First-principles data

MgGe4O9 (P321); r2SCAN meta-GGA; theoretical density 4.73 g cm⁻³; energy above the lowest-energy combination of other phases 191 meV/atom; energy of cohesion 4.87 eV/atom
LiScO2 (I41/amd); G0W0 with the Bethe-Salpeter equation (from r2SCAN); calculated Eg^opt (G0W0+BSE) 6.28 eV; lowest G₀W₀-BSE excitation energy at Q = 0 6.28 eV; calculated exciton binding energy Eb accounted for in the optical band gap 0.50 eV
monoclinic NbRbSBr4 (#5); HSE06+D3; calculated Eg 2.58 eV
orthorhombic GaSrAs (#62); r2SCAN meta-GGA; energy above the lowest-energy combination of other phases 226 meV/atom; energy of cohesion 3.25 eV/atom; electronic density of states at the Fermi level N(EF) 0.12 per eV per atom
tetragonal tin ditelluride (#140); r2SCAN+rVV10; V/N 31.6 Å3/atom
rhombohedral ZnHgS2 (#160); HSE06+D3; calculated Eg 1.49 eV
tetragonal ZnCdTe2 (#122); HSE06 hybrid DFT; calculated Eg 1.85 eV
CeCuAsH (P4/nmm); r2SCAN meta-GGA (remark: the magnetic order is undecided); magnetic moment per atom 0.25 μ_B/atom
Bi2SnTe4 (R-3m); r2SCAN+rVV10; theoretical density 7.29 g cm⁻³; energy above the lowest-energy combination of other phases 0 meV/atom; energy of cohesion 2.93 eV/atom [measured: density 7.49 g/cm³ (trigonal, calculated from lattice parameters)]
triclinic ZnCu2SiSeS3 (#1); r2SCAN meta-GGA; G 37 GPa; Young's modulus of elasticity 96 GPa
rhombohedral IrBa(0001) surface (#166); r2SCAN meta-GGA; DFT-r2SCAN adsorption energy of atomic hydrogen -0.334 eV; r2SCAN Ead(CO) -0.79 eV; r²SCAN adsorption energy difference ΔE_H − ΔE_CO 0.46 eV
Li2HfO3 (C2/m); HSE06 hybrid DFT; calculated Eg 5.72 eV
tetragonal caesium perbromate (#141); HSE06 hybrid DFT; calculated Eg 5.60 eV
Nb9VO25 (I-4); HSE06 hybrid DFT; calculated smallest valence-to-conduction band separation at the same k-point 3.72 eV; calculated fundamental gap including spin–orbit effects 3.51 eV
CaLaGa3O7 (Cmm2); r2SCAN+U, at the ground state's structure; estimated EC − E_5d(Ce³⁺) -0.26 eV
orthorhombic RhNbGe(101) surface (#62); r2SCAN meta-GGA; electron work function 4.18 eV
tetragonal Pd2DyP2 (#139); r2SCAN meta-GGA; bulk elastic modulus 146 GPa
Ca3Zn2P4 (C2/m); r2SCAN meta-GGA; theoretical density 3.41 g cm⁻³; energy above the lowest-energy combination of other phases 27 meV/atom; energy of cohesion 3.54 eV/atom
triclinic GeV3O9 (#2); r2SCAN+U; E_form -2.19 eV/atom
BaPtGe (P213); r2SCAN meta-GGA; theoretical density 8.59 g cm⁻³; energy above the lowest-energy combination of other phases -177 meV/atom; energy of cohesion 4.88 eV/atom; electronic density of states at the Fermi level N(EF) 0.20 per eV per atom
trigonal Pt17SiO36 (#164); optB86b-vdW; theoretical density 10.32 g cm⁻³; energy above the lowest-energy combination of other phases 71 meV/atom
monoclinic Nb4Bi5RbO18(010) surface (#8); r2SCAN+rVV10 (remark: from the mean of two faces 2.8 eV apart); electron affinity (semilocal DFT) 2.53 eV; semi-local DFT ionization potential (IP) 5.66 eV
monoclinic HgCs2F (#12); r2SCAN+rVV10; E_form -1.53 eV/atom
tetragonal TiCrSbO6 (#102); HSE06 hybrid DFT; E_form -2.28 eV/atom
monoclinic Bi2GeO5 (#12); HSE06 hybrid DFT; calculated smallest valence-to-conduction band separation at the same k-point 4.12 eV [measured: Bi2GeO5 (orthorhombic, Cmc21): optical gap 3.35 eV (powder, nanostructure, from absorption edge near 370 nm, nanosheet microflowers, UV-vis diffuse reflectance)]
hcp elemental magnesium(11-20) surface; r2SCAN meta-GGA; electron work function 3.58 eV [measured: Mg (hcp, P63/mmc): work function 3.66 eV]
hexagonal AlHf4C3(0001) surface (#194); r2SCAN meta-GGA; surface energy γ 2.13 J m-2
monoclinic Ba3Ge2N2 (#11); r2SCAN meta-GGA; G 23 GPa; Young's modulus of elasticity 60 GPa
orthorhombic Al4Gd (#74); r2SCAN, from the Fermi surface; average unscreened plasma frequency 3.33 eV
rock-salt BaO (Fm-3m); HSE06 hybrid DFT; calculated Eg 3.27 eV [measured: band gap 4.2 eV (single crystal)]
orthorhombic TaHoN2 (#62); r2SCAN meta-GGA (remark: 4f levels left out); calculated Eg 0.00 eV
tetragonal CuThPO (#129); r2SCAN+rVV10; theoretical density 9.13 g cm⁻³; energy above the lowest-energy combination of other phases -54 meV/atom; energy of cohesion 6.43 eV/atom; electronic density of states at the Fermi level N(EF) 0.04 per eV per atom